DFT results

amorphous-phase InGaZnO4, In atom (with a share of the trapped electrons; neighbours O at 2.06, 2.31, 2.31 and 2.38 Å; nearest metal Zn at 2.86 Å; 1.63 Å from the defect) at an O vacancy (charge 0; the missing O was bonded to 3 In and 1 Zn; nearest metals Zn at 1.6 Å, In at 1.6 Å, In at 2.3 Å, In at 2.5 Å and Ga at 3.6 Å) by LAK ΔSCF on r²SCAN geometries (remark: not checked against measurements; a learned potential made the glass) → In 3d core-level binding energy shift relative to the In average in the defect-free film 0.14 eV
amorphous mixed oxide of indium, gallium and zinc in the atomic proportions 1:3:2, O atom (bonded to 1 In and 2 Ga; 2.53 Å from the defect) at interstitial H (charge +1; as a hydroxyl; nearest metals Zn at 2.4 Å, Ga at 2.4 Å, In at 2.7 Å, Zn at 3.1 Å and In at 3.1 Å) by LAK on r²SCAN geometries (remark: such values missed their lab check; a learned potential made the glass) → ¹⁷O quadrupolar coupling constant C_Q 4.16 MHz
reaction SiClI3* → SiI3* + Cl* on Si-terminated ZrSi2(021) (axes c < a < b) by harmonic transition-state theory on r²SCAN+rVV10//rev-vdW-DF2 (remark: the same calculation in rev-vdW-DF2 missed its lab check on barriers; the path may rise further; only an estimate, as no saddle converged) → log10(kf/s⁻¹) at 200 °C 12.9, log10(kf/s⁻¹) at 300 °C 12.7, log10(kf/s⁻¹) at 400 °C 12.6, log10(k_rev/s⁻¹) at 300 °C, per site at unit coverages -3.0, log10 γ at 300 °C, γ = reaction probability per gas-surface collision 0.0
P42/nmc tetragonal modification of ZrO2, -2% biaxial strain relative to the polar phase's (001) plane, lowest-energy orientation for this phase by RPA@r²SCAN on r²SCAN+rVV10 geometries (remark: the same calculation in r2SCAN+rVV10 missed its lab check) → total energy difference with respect to the Pca2_1 ferroelectric film 14.2 meV per formula unit
a-Al2O3 (7.2 OH/nm²), C atom (bonded to 2 H, and to O and Al of the surface) of intact adsorbed CH2, at a coverage of 0.90/nm² by r²SCAN ΔSCF on r²SCAN+rVV10 geometries (remark: one small patch, and a learned potential made the glass; the surface is metastable, as it has a lower form; at best metastable, as a reacted form is lower; a bond of the surface opens) → C 1s BE (vs. E_vac of the adsorbate-free surface, one-point calibration to experiment) 290.37 eV
TiCl(OH)2 + Cl⁺ + 2e⁻ channel in the electron ionization of gas-phase TiCl2(OH)2 by r²SCAN-D4//ωB97X-D3(BJ) (remark: not checked against measurements) → thermochemical onset at 0 K 17.38 eV
hydroxylated α-cristobalite SiO2(101) (single silanols, 4.9 OH/nm²), Al atom (in C3H8AlO2; bonded to 2 O, and to 2 O of the surface) of the adsorbed product of the step O-AlMe(OiPr)* + H2O → O-Al(OH)(OiPr)* + CH4 (earlier: AlMe2(OiPr) monomer binds at O-H and loses Me as CH4), at a coverage of 0.61/nm² by HSE06 ΔSCF on r²SCAN+rVV10 geometries (remark: its lab check passed, but had no case like this; its calibration, in a metal, may not carry over; the product may have lower forms) → Al 2p3/2 BE (vs. E_vac of the adsorbate-free surface, one-point calibration to experiment) 79.90 eV
LiIr [P-6m2, No. 187], r²SCAN geometry by HSE06 + Boltzmann transport with a constant relaxation time (remark: the same calculation in r2SCAN missed its lab check on Hall coefficients for a constant mean free path; so anisotropic that a polycrystal's value can lie far from the mean; numerically unsure, as it hardly conducts in one direction) → low-field ordinary Hall constant at 295 K for a field applied along the a direction (positive if hole-like) 5.40 ×10⁻¹⁰ m³/C, ordinary Hall resistivity per unit field ρH/B at 295 K for weak B along c (negative for electron-like conduction) 1.54 ×10⁻¹⁰ m³/C, orientationally averaged weak-field ordinary Hall coefficient at 295 K 4.12 ×10⁻¹⁰ m³/C
wurtzite AlN [P63mc], interstitial Ag, in the lowest form on its migration path by GGA-PBEsol (remark: not checked against measurements) → ΔV_rel (q = +1, EF = EV) 17.5 Å³, relaxation volume ΔV_rel of the +1 charge state, Fermi energy at the conduction band edge 24.1 Å³
adsorbate-free Mo(110), Hf atom (bonded to 2 H and 8 C, and to 3 Mo of the surface) of intact adsorbed HfCp2Me2, at a coverage of 0.89/nm² by RPBE ΔSCF on r²SCAN+rVV10 geometries (remark: not checked against measurements; partly dissociated, with a bond stretched by over 18%; at best metastable, as a reacted form is lower; less sure for a transition metal in a compound) → core-level Hf 4f7/2 binding-energy shift (relative to Hf bonded to 12 C in gaseous HfCp2Me2, after adding the adsorbate-free surface's work function) -1.16 eV
gaseous Cu3(C5ClF6N2)3 (C5ClF6N2 has SMILES FC(F)(F)c1n[n-]c(C(F)(F)F)c1Cl), from the crystal with space group P-1, 2 formula units per primitive cell, an ordered model of a disordered crystal by rev-vdW-DF2 → permanent dipole moment 0.03 D, mean r(Cu–N) 1.853 Å
isolated Co atom on defective free-standing ML 1T-SnS2 (one V_S, upper S sublayer) by r²SCAN+rVV10 (remark: not checked against measurements; from below, a trap on the path costs more to leave) → Ea for penetration of the sheet from above, from the landing site 1.20 eV, energy barrier for penetration through the sheet from below, measured from the landing site 2.05 eV
gas-phase dissociative ionization e⁻ + Co(NH2)(chd) → Co(NH2) + chd⁺ + 2 e⁻, chd: 1,3-cyclohexadiene by PBE0-D3(BJ)//ωB97X-D3(BJ) (remark: not checked against measurements; a ground state's spin is unsure) → thermochemical onset at 0 K 9.72 eV
F⁻-assisted Si–Ge hydrolysis step in the aqueous etching of SiGe (modeled by the SiH2(GeH3)-GeH3 cluster), 3 extra explicit H2O, [etchant] = 1 M, direct route, no adduct by ωB97M-V/SMD//B3LYP-D4 (remark: this method missed its lab check; no saddle was found, so a constrained structure stands in for it) → free energy of TS1 with respect to the isolated reactants at 25 °C (Si–O bond forming, Si–Ge bond breaking, hydrogen transfer) 88.6 kJ/mol
nitrogen incorporated in place of oxygen in an amorphous oxide of In, Ga and Zn in the atomic ratio 2:3:1, relative to half a molecule each of N2 and O2, electron chemical potential at the CBM, O site with original nearest neighbours Ga at 1.81, 1.87 Å and In at 2.25 Å by DD-PBE0 (remark: a learned potential made the glass; not checked against measurements, and a related check on crystals missed; a single hole may be bound too weakly; one site in one model) → E_f (q = 0) 4.71 eV
CuAl2 (copper dialuminide) [I4/mcm, No. 140], In impurity, chemical-potential range limited by precipitation of the pure elements or by vacancies forming spontaneously, without other compounds as competing phases by optB86b-vdW on r²SCAN geometries (remark: the same calculation in r2SCAN missed its lab check) → equilibrium Ea for Al-vacancy-assisted diffusion from the ground-state site, Cu-rich 1.60 eV, equilibrium activation energy for diffusion by the Al vacancy mechanism, relative to its most stable site (Al-rich limit) 1.84 eV
the gas-phase dissociative electron attachment e⁻ + Ta(tBu)Cl4 → TaCl4⁻ + tBu by ωB97M-V//ωB97X-D3(BJ) (remark: not checked against measurements; a ground state's spin is unsure) → thermochemical onset at 0 K -0.09 eV
gas-phase reaction NbF4(OiPr) → NbF4 + OiPr by ωB97M-V//PBE0-D3(BJ) (remark: not checked against measurements) → bond-breaking enthalpy at 298 K 383.3 kJ/mol, reaction Gibbs free energy at 298 K and 1 bar 333 kJ/mol, reaction Gibbs free energy at 500 K and 1 bar 295 kJ/mol, reaction Gibbs free energy at 700 K and 1 bar 257 kJ/mol
wurtzite AlN with Be on 12.5% of the cation sites and Sn on 12.5% of the cation sites, stress-free, one quasi-random Al36Be6Sn6N48 cell, single domain by DFT-LDA (remark: the same calculation in r2SCAN+rVV10 missed its lab check) → 33 component of the piezoelectric strain tensor d 6.9 pm/V, 31 component of the piezoelectric strain tensor d -2.9 pm/V, 15 component of the piezoelectric strain tensor d -3.6 pm/V, effective thin-film piezoelectric constant d33,f, clamped in plane, along c 5.00 pm/V
4H-SiC(0001), with one OH on each top Si atom, Hf atom (bonded to 4 O, and to 3 O of the surface) of intact adsorbed Hf(OMe)4, coverage 1.02 per nm² by PBEsol ΔSCF on r²SCAN+rVV10 geometries (remark: not checked against measurements; an idealized termination; less sure for a transition metal in a compound) → core-level Hf 4f7/2 binding-energy shift (relative to Hf bonded to 4 O in gaseous Hf(OMe)4) -0.58 eV
organosilica glass (SiCOH) with equimolar CH3 and Si (model composition Si22C22O33H66), reaction Si-CH3 + H2O → Si-OH + CH4 of one molecule with one Si-CH3 bond, single site chosen for a low-energy transition state: bond length 1.84 Å, Si under attack with 3 O and 1 C neighbors, departing C with 3 H and 1 Si neighbors and angles to the bond of 111°, 111° and 112° by transition-state theory on r²SCAN+rVV10 (remark: not checked against measurements; the glass is a bond-switching model; no tunnelling or back reaction) → log10 of the pre-exponential factor in s⁻¹ at 25 °C, including the zero-point contribution 14.0, log10 of the rate constant in s⁻¹ from the pre-reaction complex at 400 °C -1.8, log10 per-bond rate (s⁻¹, equilibrated with 1 bar of gas, 400 °C) -5.6, log10 of the pre-exponential factor in s⁻¹ at 400 °C, including the zero-point contribution 12.6, log10 of the rate constant in s⁻¹ from the pre-reaction complex at 900 °C 3.9, log10 per-bond rate (s⁻¹, equilibrated with 1 bar of gas, 900 °C) -0.9
Cu (copper) [Fm-3m, No. 225], freestanding 0.63-nm-diameter nanowire oriented along the [110] direction, 7 atoms per unit cell by RPBE on rescaled r²SCAN geometries (remark: not checked against measurements) → E − E_bulk per atom at 0 K 0.630 eV per atom, (E − E_bulk)/A at 0 K (A the nominal surface area) 1.33 J/m2
a 4-atom Ta cluster on monolayer WS2, lowest form found, unreacted with the surface by HSE06+D3(BJ)//r²SCAN+rVV10 (remark: the same calculation in r2SCAN+rVV10 missed its lab check; a much lower form may have been missed; rests on an intact structure that is metastable against reacting with the surface; the program warned about an electronic state) → E_frag (2 + 2 atoms, fragments adsorbed) 6.30 eV
gaseous Cu(acac)(N2), name: (acetylacetonato)(dinitrogen)copper by ωB97M-V//ωB97X-D3(BJ) (remark: the ion is at best metastable) → N(2p) character of the attached electron's orbital at the anion's equilibrium geometry 83 %, Cu(4s) character of the attached electron's orbital at the anion's equilibrium geometry 5 %, fraction of the excess-electron orbital not spanned by the occupied free-atom shells at the anion equilibrium geometry 10 %, r_rms of the extra electron's orbital in the relaxed anion 1.7 Å
hydrogenated amorphous silicon nitride (SiN:H) with 20% H (modelled as Si44N62H26), one HF molecule, at one cell's lowest site, centred 2.1 Å from the nearest atom of the undisturbed glass, closest contact H to N 1.70 Å by rev-vdW-DF2 on r²SCAN+rVV10 geometries (remark: not checked against measurements; the glass is a bond-switching model; for the intact gas, which may also react with the glass) → solution energy (relative to the free gas, negative if bound) -0.65 eV
Al2O3 on (0001) GaN, mean line of the regular N atoms inside the GaN in a stack by PBEsol ΔSCF on HSE06 geometries (remark: one small model of the interface; the glass has partly ordered) → N 1s core-level energy below the GaN valence band maximum, with one-point calibration to experiment 396.20 eV
one added water molecule (whole or as two hydroxyls) in amorphous In-Ga oxide (In:Ga = 3:1), at a site beside a void where it rests at charge 0 as two hydroxyls, with O bonded to In at 2.08 Å, In at 2.18 Å, and O bonded to Ga at 2.02 Å, In at 2.11 Å, Fermi level at the conduction band minimum, against water vapour by HSE (remark: a learned potential made the glass; not checked against measurements, and a related check on crystals missed; without dispersion; one site in one model) → E_f (q = 0) -0.54 eV
gaseous WF5(NMe2) by PBE0-D3(BJ) → permanent dipole moment 5.42 D, HOMO energy level -8.25 eV, calculated HOMO-LUMO energy gap 4.47 eV, vibrational zero-point energy 246.9 kJ/mol, S°(298 K) 448 J/(mol K), harmonic wavenumber of the most intense infrared absorption 681 cm^-1
AlH2(CH3CH(CH3)O) adsorbed on Al-terminated γ-TiAl(110) by rev-vdW-DF2 (remark: some starts fell apart, so it may be short-lived) → ΔZPE of adsorption 0.05 eV, net QTAIM charge on the adsorbate -1.02 e, adsorbate-induced work function change, one adsorbate per 1.37 nm² -0.20 eV, highest harmonic vibrational frequency of the adsorbate 3019 cm^-1
ML SnSe (structure type: SnS), under +4% uniaxial strain along the zigzag direction, armchair lattice constant fixed, relaxed from a polar initial structure by DFT-LDA (remark: not checked against measurements; the polar form is unstable; another form is lower than the polar one) → in-plane lattice constant along armchair 4.197 Å, in-plane lattice constant along zigzag 4.366 Å, geometric thickness (between the outermost planes of atomic centers) 2.67 Å, cation off-centering along the armchair direction 0.120 Å, in-plane P_2D 106 pC/m, effective charge from the dipole moment per metal atom divided by its polar displacement 5.0 e
clean RuAl(110) slab, surface Al atom (bonded to 6 Ru and 4 Al, and to I and Ti of the adsorbate; 0.1 Å below the adsorbate-free surface's top heavy atom; one of 2 alike) beside reacted TiI4 (split into I3Ti (on Al and Ru) and I (on Al and Ru)), at a coverage of 1.00/nm² by r²SCAN ΔSCF on r²SCAN+rVV10 geometries (remark: its lab check passed, but had no case like this; other products may be lower) → Al 2p3/2 core-level shift with respect to the substrate line 0.38 eV, initial-state contribution to the Al 2p3/2 core-level shift relative to the substrate peak 0.49 eV, final-state contribution to the Al 2p3/2 core-level shift relative to the substrate peak -0.11 eV
La2Ni2In [Pbam, No. 55], at the r2SCAN equilibrium geometry, lattice constants ordered c < a < b by HSE06 + Boltzmann transport with a constant mean free path (remark: the same calculation in r2SCAN missed its lab check; so anisotropic that a polycrystal's value can lie far from the mean) → low-field ordinary Hall constant at 295 K for a field applied along the a direction (positive if hole-like) 2.52 ×10⁻¹⁰ m³/C, low-field Hall coefficient R0 for H ∥ b at T = 295 K -0.216 ×10⁻¹⁰ m³/C, ordinary Hall resistivity per unit field ρH/B at 295 K for weak B along c (negative for electron-like conduction) -5.68 ×10⁻¹⁰ m³/C, orientationally averaged weak-field ordinary Hall coefficient at 295 K -1.12 ×10⁻¹⁰ m³/C